Calculated properties

| Compound | Symmetry | Case | Theory | Remark | Nuclear quadrupole coupling constant for niobium-93 [MHz] | Asymmetry parameter η |
|---|---|---|---|---|---|---|
| sapphire (Al2O3) | - | Nb substitutional on Al, charge 0, spin 1, about C3 symmetry, nucleus: Nb with 6 O at 2.04 to 2.13 Å, part of the defect and with the most spin | HSE06 hybrid DFT | not checked against measurements | -125 | 0.00 |
| monoclinic HfO2 | P21/c | Nb substitutional on Hf next to a Lu substitutional on Hf, charge +1, spin 1/2, about C1 symmetry, nucleus: Nb with 7 O at 1.89 to 2.25 Å, part of the defect, 3.7 Å from the atom with the most spin | HSE06 hybrid DFT | not checked against measurements; the sign means little, as η is near 1 | -67.6 | 0.90 |
| rutile O2Sn | - | Nb substitutional on Sn next to an In substitutional on Sn, charge +1, spin 1/2, about Cs symmetry, nucleus: Nb with 6 O at 1.90 to 2.05 Å, part of the defect, 5.02 Å from the atom with the most spin | HSE06 hybrid DFT | not checked against measurements | 36.2 | 0.43 |